With r²SCAN, we obtain for ordered Hg0.5Zn0.5S (P-4m2) an effective hole mass parallel to the ab plane of 0.62 m₀ and an effective hole mass along the crystallographic c axis of 0.74 m₀.
With r2SCAN+U, we obtain for KCo(SO4)2 (C2/m) a hole mass 8° off the a-axis of 3.3 m₀, a hole effective mass along the b axis of 5.1 m₀ and a hole effective mass at 8° from the normal to the ab plane of 20 m₀.
With r2SCAN+rVV10, we obtain for KAlBr4 (Pnna) an effective hole mass parallel to a of 1.4 m₀, a hole effective mass along the b axis of 4.4 m₀ and an effective hole mass along the crystallographic c axis of 6.8 m₀.
With r2SCAN+rVV10, we obtain for C12H11IO (P-1) a hole effective mass at 6° from [111] of 3.2 m₀ and a hole effective mass at 11° from [01−1] of 21 m₀.
With r2SCAN+rVV10, we obtain for Cs3Hg2CdCl9 (P-3m1) an effective hole mass parallel to the ab plane of 0.63 m₀ and an effective hole mass along the crystallographic c axis of 0.65 m₀.
Calculations on U3O7S (Pm) with r2SCAN+U yield an effective hole mass along the crystallographic c axis of 22 m₀.
With r2SCAN+rVV10, we obtain for RbRaNbS4 (P2_1/m) a hole effective mass along the b axis of 0.84 m₀, a hole mass 19° off the a-axis of 3.2 m₀ and a hole effective mass at 19° from the normal to the ab plane of 19 m₀.
With r2SCAN+rVV10, we obtain for Li2CaCeTe4 (P2/m) a hole mass 12° off the bc-plane normal of 0.66 m₀, a hole effective mass at 12° from the c axis of 2.1 m₀ and a hole effective mass along the b axis of 2.4 m₀.
Calculations on Ba2CrHfO6 (I4/mmm) with r2SCAN+U yield an effective hole mass parallel to the ab plane of 3.9 m₀ and an effective hole mass along the crystallographic c axis of 2.0 m₀.
With r2SCAN+rVV10, we obtain for AgCd2GaSe2S2 (Cm) a hole effective mass along the b axis of 0.22 m₀, a hole effective mass at 9° from the c axis of 2.0 m₀ and a hole mass 9° off the bc-plane normal of 3.6 m₀.
Calculations on Rb3BaNi2F9 (P-3m1) with r2SCAN+U yield an effective hole mass parallel to the ab plane of 48 m₀.
With r2SCAN+rVV10, we obtain for CsNaIn2I4 (P2/m) a hole mass 4° off the a-axis of 1.0 m₀, a hole effective mass along the b axis of 1.6 m₀ and a hole effective mass at 4° from the normal to the ab plane of 1.7 m₀.